Task: estimate the r2SCAN+rVV10 with HSE06 band edges result for a Sn vacancy in SnMgCu₂Te₄ (I-42m, no. 121).
Answer: (+2/+1) level relative to the valence band maximum 0.32 eV, (+2/+1) level's depth below the conduction band minimum 0.61 eV, (-2/-3) level relative to the valence band maximum 0.78 eV and (-2/-3) level's depth below the conduction band minimum 0.15 eV

Q: What does DFT-r2SCAN give for TiPt₃Na₄O₈ (C2/m, no. 12)?
A: The Ti–O nearest-neighbor distance is 1.95 Å, the Pt–O nearest-neighbor distance is 2.03 Å and the Na–O nearest-neighbor distance is 2.27 Å.